Simulation summary

With DFT-r2SCAN, we obtain for intermetallic TaNiCu in P-6m2 a formation energy from the elements of -0.10 eV/atom.

Calculations on platinum gallium fluoride (PtGaF6) in P-1 with DFT-r2SCAN yield an average on-site plus induced spin moment μ_s per Pt of 1 μ_B.

Calculations on intermetallic ScPtGa5 in P4/mmm with DFT-r2SCAN yield a nearest-neighbour bond length d(Pt–Ga) of 2.56 Å, a NN Ga–Ga separation of 2.82 Å and a nearest-neighbour bond length d(Sc–Ga) of 2.86 Å.

With r2SCAN+rVV10, we obtain for PdTeSe3 in P-1 an elastic stiffness constant C24 of 2.4 GPa, an elastic stiffness constant C25 of 4.3 GPa, an elastic stiffness constant C26 of 0.7 GPa, an elastic stiffness constant C34 of -1.1 GPa, an elastic stiffness constant C35 of 7.3 GPa and an elastic stiffness constant C36 of 0.8 GPa.